[r2SCAN meta-GGA] V₄CoRh₄ (I4/mmm): imaginary part of the dielectric constant due to interband transitions at 3 eV = 30, imaginary part of the dielectric constant due to interband transitions at 5 eV = 8.2
[r2SCAN meta-GGA] Ca3Zn9Al2 (Immm): imaginary part of the dielectric constant due to interband transitions at 3 eV = 11, imaginary part of the dielectric constant due to interband transitions at 5 eV = 4.6
[r2SCAN meta-GGA] EuHgSn (P6₃mc): imaginary part of the dielectric constant due to interband transitions at 3 eV = 12, imaginary part of the dielectric constant due to interband transitions at 5 eV = 5.5
[r2SCAN meta-GGA] La2RuP (Amm2): imaginary part of the dielectric constant due to interband transitions at 3 eV = 11, imaginary part of the dielectric constant due to interband transitions at 5 eV = 8.6
[r2SCAN meta-GGA] Mg₂Ir₂PdZn₅ (P4/mbm): imaginary part of the dielectric constant due to interband transitions at 3 eV = 10, imaginary part of the dielectric constant due to interband transitions at 5 eV = 8.2
[r²SCAN+rVV10] BiPtTe (Pmn2₁): imaginary part of the dielectric constant due to interband transitions at 3 eV = 15, imaginary part of the dielectric constant due to interband transitions at 5 eV = 8.3
[r²SCAN+rVV10] BaRhAuSb₂ (P4/nmm): imaginary part of the dielectric constant due to interband transitions at 3 eV = 7.9, imaginary part of the dielectric constant due to interband transitions at 5 eV = 8.5
[r2SCAN meta-GGA] Zr2Pt9Ge (P4/mmm): imaginary part of the dielectric constant due to interband transitions at 3 eV = 25, imaginary part of the dielectric constant due to interband transitions at 5 eV = 10
[r2SCAN meta-GGA] SrZn13 (Fm-3c): imaginary part of the dielectric constant due to interband transitions at 0.5 eV = 42, imaginary part of the dielectric constant due to interband transitions at 0.75 eV = 46, imaginary part of the dielectric constant due to interband transitions at 1 eV = 56, imaginary part of the dielectric constant due to interband transitions at 1.25 eV = 69, imaginary part of the dielectric constant due to interband transitions at 1.5 eV = 52, imaginary part of the dielectric constant due to interband transitions at 2 eV = 43
[r2SCAN meta-GGA] CuAgAu₂ (P4/mmm): imaginary part of the dielectric constant due to interband transitions at 3 eV = 7.5, imaginary part of the dielectric constant due to interband transitions at 5 eV = 4.6
[r2SCAN meta-GGA] YbRu₃B₂ (P6/mmm): imaginary part of the dielectric constant due to interband transitions at 3 eV = 12, imaginary part of the dielectric constant due to interband transitions at 5 eV = 7.8
[r²SCAN+rVV10] AsP (P3̄m1): imaginary part of the dielectric constant due to interband transitions at 0.5 eV = 0.00, imaginary part of the dielectric constant due to interband transitions at 0.75 eV = 0.00, imaginary part of the dielectric constant due to interband transitions at 1 eV = 0.00, imaginary part of the dielectric constant due to interband transitions at 1.25 eV = 0.00, imaginary part of the dielectric constant due to interband transitions at 1.5 eV = 0.01, imaginary part of the dielectric constant due to interband transitions at 2 eV = 3.2